Calculated properties

Task: estimate the HSE06 ΔSCF result for an O atom (bonded to 3 Al at 1.81 to 1.95 Å; 2.0 Å from the defect's centre; 3.0 Å into the amorphous Al2O3 from the interface) at an O vacancy (charge +2; 3.7 Å into the amorphous Al2O3 from the interface) in a stack of non-crystalline Al<sub>2</sub>O<sub>3</sub> layer over a non-crystalline SiO<sub>2</sub> underlayer (remark: atoms' shifts narrowly missed their lab check; one small model of the interface; includes a wider rearrangement of the stack).
Answer: core-level O 1s binding-energy shift (relative to the same atom without the defect) 1.40 eV

Task: estimate the LAK ΔSCF on r2SCAN geometries result for an O atom (of a hydroxyl; neighbours Zn at 1.93 Å (which has 4 O), In at 2.22 Å (7 O); H at 0.965 Å; 0.97 Å from the defect) at interstitial H (charge -1; as a hydroxyl; nearest metals Zn at 2.5 Å, In at 2.6 Å, Zn at 2.9 Å, In at 2.9 Å and Zn at 3.4 Å) in amorphous 1:1:4 indium-gallium-zinc oxide (remark: a learned potential made the glass; metals trap two of the electrons, and in HSE06 such forms are almost never as stable as charge +1; includes a lasting rearrangement of the glass; without the cell's charged background, about 0.2 eV higher per unit of positive charge).
Answer: core-level O 1s binding-energy shift (relative to its element's mean in the defect-free film) 1.33 eV